Task: estimate the r²SCAN+D3(BJ) result for NbOClBr$_2$ [#5] (-2.4% strain along [100], no Poisson relaxation).
Answer: mean nearest-neighbour distance 2.193 Å, shortest bond length from Nb to its first coordination sphere 1.779 Å and longest Nb–neighbour distance in the first coordination sphere 1.779 Å